Computed values

Crystal & Symmetry & System & Method & Remark & Result \\
\hline
NaTl & - & (001) film, about 8 Å thick, with Rb for the outermost Na & LDA (VWN) & - & electronic density of states near the Fermi level (within about 0.2 eV) 0.736 states/eV per atom \\
(111)-oriented simple cubic germanium surface & - & 6.2 Å film & DFT-PBE & - & electronic density of states near the Fermi level (within about 0.2 eV) 0.760 states/eV per atom \\
YLaC$_2$I$_2$ & Cm & ultrathin sheet, 2 layers & PBE+D3(BJ) & - & electronic density of states near the Fermi level (within about 0.2 eV) 0.296 states/eV per atom \\
Mn2Sb & P4/nmm & (100) surface, 7.7 Å film & DFT-PBEsol & not the ground state; doubtful & electronic density of states near the Fermi level (within about 0.2 eV) 0.846 states/eV per atom \\
L12 Fe3Ni & Pm-3m & (111) surface, 10.0 Å film & DFT-PBE & - & electronic density of states near the Fermi level (within about 0.2 eV) 1.246 states/eV per atom; spin polarization around the Fermi energy -16.71 %; largest atomic spin magnetic moment 2.618 Bohr magnetons \\
(111)-oriented γ-nickel surface & - & 5.9 Å film & DFT (LDA) & - & electronic density of states near the Fermi level (within about 0.2 eV) 1.908 states/eV per atom; spin polarization around the Fermi energy -81.69 %; largest atomic spin magnetic moment 0.660 Bohr magnetons \\
LiSc2Pt & Fm-3m & (110) surface, 4.6 Å film & DFT-PBEsol & - & electronic density of states near the Fermi level (within about 0.2 eV) 1.350 states/eV per atom \\
Ba2Si3Ge & Imm2 & (010) surface, 7.1 Å film & DFT-PBEsol & - & electronic density of states near the Fermi level (within about 0.2 eV) 0.452 states/eV per atom \\
(10-10)-oriented hafnium monosilicide surface & P6$_3$/mmc & 9.7 Å film & DFT-PBEsol & - & electronic density of states near the Fermi level (within about 0.2 eV) 0.326 states/eV per atom \\
PtGe2 & Pnnm & (010) surface, 12.4 Å film & optB88-vdW & - & electronic density of states near the Fermi level (within about 0.2 eV) 0.534 states/eV per atom \\
(100)-oriented tellurium surface & Cmmm & 9.0 Å film & optB88-vdW & doubtful & electronic density of states near the Fermi level (within about 0.2 eV) 0.768 states/eV per atom \\
ZrTiSi2 & Pmc21 & (010) surface, 10.3 Å film & DFT-PBE & - & electronic density of states near the Fermi level (within about 0.2 eV) 0.724 states/eV per atom \\